DFT results

CsY(SeO3)2 in Pa-3, no. 205 was studied in r2SCAN, where its lattice thermal conductivity along the a axis at 300 K from the Boltzmann transport equation with r2SCAN equals 0.97 W/(m·K), its lattice thermal cond. κ_latt ∥ b (T = 300 K, r2SCAN, Boltzmann eq.) equals 0.97 W/(m·K), its lattice thermal conductivity along the c axis at 300 K (BTE, r2SCAN) equals 0.97 W/(m·K), its Λ50 at 300 K (phonon BTE, r2SCAN) equals 20.6 nm, its κL (avg., isotopically pure, 300 K, r2SCAN-BTE) equals 0.97 W/(m·K) and its τ_4ph⁻¹/τ_tot⁻¹ for heat-carrying modes (r2SCAN-BTE, T = 300 K) equals 17.7 %.

Within r2SCAN+rVV10, RhPBr2 in P3m1, no. 156 is found to have a lattice thermal conductivity along the a axis at 300 K from the Boltzmann transport equation with r2SCAN of 16.83 W/(m·K), a lattice thermal cond. κ_latt ∥ b (T = 300 K, r2SCAN, Boltzmann eq.) of 16.83 W/(m·K), a lattice thermal conductivity along the c axis at 300 K (BTE, r2SCAN) of 1.64 W/(m·K), a Λ50 at 300 K (phonon BTE, r2SCAN) of 38.6 nm, a κL (avg., isotopically pure, 300 K, r2SCAN-BTE) of 12.02 W/(m·K) and a τ_4ph⁻¹/τ_tot⁻¹ for heat-carrying modes (r2SCAN-BTE, T = 300 K) of 11.0 %.

Within r2SCAN, TiGe2O6 in P42/mnm, no. 136 is found to have a lattice thermal conductivity along the a axis at 300 K from the Boltzmann transport equation with r2SCAN of 15.94 W/(m·K), a lattice thermal cond. κ_latt ∥ b (T = 300 K, r2SCAN, Boltzmann eq.) of 15.94 W/(m·K), a lattice thermal conductivity along the c axis at 300 K (BTE, r2SCAN) of 20.10 W/(m·K), a Λ50 at 300 K (phonon BTE, r2SCAN) of 47.7 nm, a κL (avg., isotopically pure, 300 K, r2SCAN-BTE) of 17.83 W/(m·K) and a τ_4ph⁻¹/τ_tot⁻¹ for heat-carrying modes (r2SCAN-BTE, T = 300 K) of 3.9 %.

Within r2SCAN, CdIn4P4Se in R3m, no. 160 is found to have a lattice thermal conductivity along the a axis at 300 K from the Boltzmann transport equation with r2SCAN of 16.08 W/(m·K), a lattice thermal cond. κ_latt ∥ b (T = 300 K, r2SCAN, Boltzmann eq.) of 16.08 W/(m·K), a lattice thermal conductivity along the c axis at 300 K (BTE, r2SCAN) of 9.42 W/(m·K), a Λ50 at 300 K (phonon BTE, r2SCAN) of 123.6 nm, a κL (avg., isotopically pure, 300 K, r2SCAN-BTE) of 14.04 W/(m·K) and a τ_4ph⁻¹/τ_tot⁻¹ for heat-carrying modes (r2SCAN-BTE, T = 300 K) of 20.5 %.